Relaxed structures from a DFT study of atomic Ni adsorbed on Ni-terminated δ-Ni2Si(100) (axes b < a < c) precovered with 8.6 SiCl per nm²

They can include metastable forms and reference structures, such as a clean host or a free molecule. Learned potentials proposed many of the starting structures, and made any amorphous part.

A slab (Cl9Ni49Si33), relaxed in rev-vdW-DF2 with the first 32 atoms held:
91
Lattice="10.2355 0 0 -0.551 10.2207 0 0 0 25" pbc="T T F"
Ni 0.311 1.679 6
Ni 7.85 4.234 6
Ni 5.154 6.789 6
Ni 2.457 9.344 6
Ni 4.737 0.949 6.646
Ni 2.041 3.504 6.646
Ni 9.58 6.059 6.646
Ni 6.883 8.614 6.646
Si 9.008 0.055 6.872
Si 6.311 2.61 6.872
Si 3.615 5.165 6.872
Si 0.918 7.72 6.872
Si 2.542 1.332 7.232
Si -0.155 3.887 7.232
Si 7.384 6.443 7.232
Si 4.687 8.998 7.232
Ni 8.507 2.226 7.459
Ni 5.81 4.782 7.459
Ni 3.114 7.337 7.459
Ni 0.417 9.892 7.459
Ni 6.777 0.401 8.104
Ni 4.081 2.956 8.104
Ni 1.384 5.511 8.104
Ni 8.923 8.067 8.104
Ni 0.762 2.154 8.508
Ni 8.3 4.709 8.508
Ni 5.604 7.264 8.508
Ni 2.907 9.819 8.508
Ni 9.268 0.329 9.154
Ni 6.571 2.884 9.154
Ni 3.874 5.439 9.154
Ni 1.178 7.994 9.154
Si 4.977 1.202 9.302
Si 2.286 3.768 9.348
Si 7.133 8.873 9.349
Si 9.838 6.332 9.393
Si 8.795 2.506 9.689
Si 6.074 5.085 9.69
Si 3.379 7.602 9.748
Si 0.667 10.171 9.748
Ni 2.794 1.601 9.963
Ni 0.112 4.171 9.985
Ni 7.653 6.724 9.985
Ni 4.942 9.264 9.963
Ni 7.226 0.875 10.573
Ni 4.529 3.43 10.573
Ni 1.794 6.013 10.63
Ni 9.401 8.503 10.629
Ni 7.835 4.218 10.911
Ni 0.346 1.79 11.039
Ni 5.262 6.83 11.039
Ni 2.447 9.334 11.037
Ni 4.7 0.91 11.606
Si 9.079 0.153 11.686
Si 6.297 2.595 11.693
Ni 2.105 3.564 11.702
Si 3.709 5.241 11.686
Ni 9.527 6.004 11.709
Ni 6.939 8.682 11.702
Si 0.938 7.741 11.997
Si 2.486 1.296 12.258
Si -0.044 3.866 12.29
Si 7.357 6.552 12.29
Si 4.654 8.94 12.258
Ni 3.138 7.314 12.406
Ni 0.393 9.915 12.405
Ni 8.519 2.282 12.546
Ni 5.866 4.797 12.546
Ni 6.701 0.353 13.076
Ni 4.037 2.878 13.076
Ni 1.311 5.685 13.235
Ni 9.101 8.003 13.236
Si 7.989 4.38 13.285
Ni 6.431 2.737 13.914
Si 4.843 1.061 14.032
Si 2.294 3.879 14.096
Si 7.244 8.887 14.096
Si 3.234 6.343 14.408
Si 9.654 9.959 14.408
Si 8.276 1.167 14.526
Si 4.765 4.494 14.527
Si -0.162 6.579 14.687
Cl 8.531 4.952 15.321
Cl 4.027 0.2 15.692
Cl 1.423 2.995 15.748
Cl 6.409 7.97 15.749
Cl 3.218 7.082 16.338
Cl 0.156 9.981 16.338
Cl 7.914 1.653 16.524
Cl 5.269 4.158 16.525
Cl 0.085 6.84 16.744

A slab (Cl9Ni49Si33), relaxed in rev-vdW-DF2 with the first 32 atoms held:
91
Lattice="10.2355 0 0 -0.551 10.2207 0 0 0 25" pbc="T T F"
Ni 0.311 1.679 6
Ni 7.85 4.234 6
Ni 5.154 6.789 6
Ni 2.457 9.344 6
Ni 4.737 0.949 6.646
Ni 2.041 3.504 6.646
Ni 9.58 6.059 6.646
Ni 6.883 8.614 6.646
Si 9.008 0.055 6.872
Si 6.311 2.61 6.872
Si 3.615 5.165 6.872
Si 0.918 7.72 6.872
Si 2.542 1.332 7.232
Si -0.155 3.887 7.232
Si 7.384 6.443 7.232
Si 4.687 8.998 7.232
Ni 8.507 2.226 7.459
Ni 5.81 4.782 7.459
Ni 3.114 7.337 7.459
Ni 0.417 9.892 7.459
Ni 6.777 0.401 8.104
Ni 4.081 2.956 8.104
Ni 1.384 5.511 8.104
Ni 8.923 8.067 8.104
Ni 0.762 2.154 8.508
Ni 8.3 4.709 8.508
Ni 5.604 7.264 8.508
Ni 2.907 9.819 8.508
Ni 9.268 0.329 9.154
Ni 6.571 2.884 9.154
Ni 3.874 5.439 9.154
Ni 1.178 7.994 9.154
Si 2.289 3.766 9.305
Si 4.989 1.213 9.353
Si 9.83 6.324 9.353
Si 7.14 8.885 9.404
Si 8.758 2.508 9.735
Si 6.101 5.053 9.696
Si 3.368 7.641 9.696
Si 0.684 10.157 9.735
Ni 2.801 1.602 9.972
Ni 0.101 4.161 9.972
Ni 7.652 6.721 9.988
Ni 4.951 9.28 9.989
Ni 7.263 0.826 10.644
Ni 4.521 3.475 10.588
Ni 1.879 5.979 10.588
Ni 9.321 8.575 10.644
Ni 5.112 6.745 10.893
Ni 0.277 1.643 11.001
Ni 7.909 4.322 11.045
Ni 2.542 9.408 11.045
Ni 2.023 3.485 11.582
Ni 4.787 1.02 11.705
Si 6.387 2.708 11.68
Ni 9.649 6.113 11.705
Si 1.012 7.801 11.68
Ni 6.793 8.519 11.727
Si 3.598 5.147 11.915
Si 9.009 0.056 12.034
Si 2.537 1.288 12.277
Si -0.198 3.88 12.277
Si 7.501 6.393 12.286
Si 4.631 9.111 12.287
Ni 8.487 2.231 12.443
Ni 0.422 9.872 12.443
Ni 5.813 4.851 12.544
Ni 3.183 7.343 12.544
Ni 4.08 2.995 13.059
Ni 1.423 5.513 13.059
Si 5.281 6.924 13.22
Ni 6.932 0.291 13.257
Ni 8.805 8.215 13.257
Ni 0.642 2.027 13.399
Si 2.222 3.696 14.003
Si 5.074 1.236 14.075
Si 9.849 6.411 14.075
Si 7.532 2.2 14.457
Si 5.701 3.713 14.487
Si 2.053 7.17 14.487
Si 0.443 8.917 14.457
Si 7.31 9.065 14.709
Cl 5.745 7.414 15.288
Cl 1.248 2.667 15.59
Cl 4.166 0.336 15.702
Cl 8.997 5.455 15.702
Cl 8.246 2.194 16.401
Cl 5.219 4.257 16.431
Cl 2.622 6.718 16.431
Cl 0.399 9.63 16.401
Cl 7.5 9.266 16.78

A slab (Cl9Ni49Si33), relaxed in rev-vdW-DF2 with the first 32 atoms held:
91
Lattice="10.2355 0 0 -0.551 10.2207 0 0 0 25" pbc="T T F"
Ni 0.311 1.679 6
Ni 7.85 4.234 6
Ni 5.154 6.789 6
Ni 2.457 9.344 6
Ni 4.737 0.949 6.646
Ni 2.041 3.504 6.646
Ni 9.58 6.059 6.646
Ni 6.883 8.614 6.646
Si 9.008 0.055 6.872
Si 6.311 2.61 6.872
Si 3.615 5.165 6.872
Si 0.918 7.72 6.872
Si 2.542 1.332 7.232
Si -0.155 3.887 7.232
Si 7.384 6.443 7.232
Si 4.687 8.998 7.232
Ni 8.507 2.226 7.459
Ni 5.81 4.782 7.459
Ni 3.114 7.337 7.459
Ni 0.417 9.892 7.459
Ni 6.777 0.401 8.104
Ni 4.081 2.956 8.104
Ni 1.384 5.511 8.104
Ni 8.923 8.067 8.104
Ni 0.762 2.154 8.508
Ni 8.3 4.709 8.508
Ni 5.604 7.264 8.508
Ni 2.907 9.819 8.508
Ni 9.268 0.329 9.154
Ni 6.571 2.884 9.154
Ni 3.874 5.439 9.154
Ni 1.178 7.994 9.154
Si 4.992 1.213 9.338
Si 2.294 3.771 9.258
Si 9.83 6.327 9.338
Si 7.122 8.867 9.305
Si 8.782 2.502 9.686
Si 0.678 10.181 9.686
Si 6.08 5.043 9.752
Si 3.36 7.62 9.752
Ni 2.801 1.602 9.937
Ni 0.1 4.161 9.937
Ni 7.638 6.704 9.968
Ni 4.935 9.265 9.968
Ni 7.267 0.844 10.586
Ni 4.521 3.43 10.572
Ni 1.833 5.977 10.572
Ni 9.338 8.579 10.586
Ni 0.294 1.661 11.039
Ni 7.932 4.178 11.069
Ni 5.124 6.758 11.06
Ni 2.397 9.423 11.069
Ni 2.051 3.515 11.492
Ni 6.832 8.561 11.602
Ni 4.732 0.951 11.651
Si 6.403 2.594 11.745
Ni 9.582 6.054 11.651
Si 0.897 7.811 11.745
Si 8.995 0.041 11.855
Si 3.625 5.175 11.997
Si 2.513 1.322 12.227
Si -0.163 3.858 12.226
Si 7.318 6.338 12.25
Si 4.587 8.926 12.249
Ni 5.809 4.686 12.404
Ni 3.018 7.33 12.404
Ni 8.627 2.187 12.789
Ni 0.371 10.01 12.789
Ni 6.697 0.308 13.063
Ni 3.934 3.021 13.05
Ni 1.457 5.368 13.05
Ni 8.835 7.981 13.064
Si 4.855 1.24 14.027
Si 0.409 1.782 14.035
Si 9.864 6.193 14.028
Si 6.932 8.666 14.014
Ni 9.042 0.091 14.116
Si 2.054 3.518 14.212
Si 5.727 3.69 14.409
Si 2.028 7.195 14.41
Si 7.249 1.839 14.673
Si 0.099 8.616 14.672
Cl 3.863 0.252 15.55
Cl 8.932 5.149 15.551
Cl 6.053 7.738 15.599
Cl 0.035 1.388 16.108
Cl 2.235 3.708 16.273
Cl 5.479 4.484 16.294
Cl 2.834 6.989 16.294
Cl 7.132 1.385 16.708
Cl -0.348 8.475 16.708

A slab (Cl9Ni48Si33), relaxed in rev-vdW-DF2 with the first 32 atoms held:
90
Lattice="10.2355 0 0 -0.551 10.2207 0 0 0 25" pbc="T T F"
Ni 0.311 1.679 6
Ni 7.85 4.234 6
Ni 5.154 6.789 6
Ni 2.457 9.344 6
Ni 4.737 0.949 6.646
Ni 2.041 3.504 6.646
Ni 9.58 6.059 6.646
Ni 6.883 8.614 6.646
Si 9.008 0.055 6.872
Si 6.311 2.61 6.872
Si 3.615 5.165 6.872
Si 0.918 7.72 6.872
Si 2.542 1.332 7.232
Si -0.155 3.887 7.232
Si 7.384 6.443 7.232
Si 4.687 8.998 7.232
Ni 8.507 2.226 7.459
Ni 5.81 4.782 7.459
Ni 3.114 7.337 7.459
Ni 0.417 9.892 7.459
Ni 6.777 0.401 8.104
Ni 4.081 2.956 8.104
Ni 1.384 5.511 8.104
Ni 8.923 8.067 8.104
Ni 0.762 2.154 8.508
Ni 8.3 4.709 8.508
Ni 5.604 7.264 8.508
Ni 2.907 9.819 8.508
Ni 9.268 0.329 9.154
Ni 6.571 2.884 9.154
Ni 3.874 5.439 9.154
Ni 1.178 7.994 9.154
Si 4.993 1.212 9.343
Si 2.292 3.769 9.256
Si 9.829 6.329 9.343
Si 7.129 8.874 9.325
Si 8.781 2.495 9.685
Si 0.67 10.18 9.685
Si 6.08 5.046 9.752
Si 3.363 7.62 9.752
Ni 2.796 1.596 9.939
Ni 0.095 4.156 9.939
Ni 7.639 6.709 9.974
Ni 4.94 9.267 9.974
Ni 7.286 0.838 10.593
Ni 4.515 3.426 10.566
Ni 1.83 5.97 10.566
Ni 9.332 8.598 10.593
Ni 0.273 1.638 11.054
Ni 7.928 4.176 11.06
Ni 5.134 6.768 11.064
Ni 2.395 9.418 11.06
Ni 2.036 3.499 11.484
Ni 6.836 8.564 11.633
Ni 4.707 0.955 11.653
Si 6.403 2.585 11.739
Ni 9.588 6.029 11.653
Si 0.889 7.81 11.739
Si 8.98 0.025 11.966
Si 3.619 5.17 11.984
Si 2.476 1.308 12.227
Si -0.175 3.821 12.227
Si 7.333 6.339 12.254
Si 4.586 8.941 12.254
Ni 5.806 4.686 12.381
Ni 3.018 7.327 12.381
Ni 8.666 2.122 12.845
Ni 0.304 10.045 12.845
Ni 6.727 0.36 13.048
Ni 3.893 3.026 13.05
Ni 1.463 5.328 13.05
Ni 8.884 8.014 13.048
Si 4.862 1.256 14.017
Si 9.88 6.201 14.017
Si 7.059 8.8 14.012
Si 0.327 1.695 14.135
Si 1.99 3.451 14.222
Si 5.669 3.732 14.4
Si 2.074 7.14 14.4
Si 7.241 1.954 14.629
Si 0.213 8.613 14.629
Cl 3.906 0.257 15.553
Cl 8.934 5.192 15.553
Cl 6.251 7.948 15.685
Cl 0.054 1.407 16.176
Cl 2.258 3.733 16.263
Cl 5.476 4.59 16.26
Cl 2.94 6.993 16.26
Cl 7.191 1.419 16.637
Cl -0.318 8.534 16.637
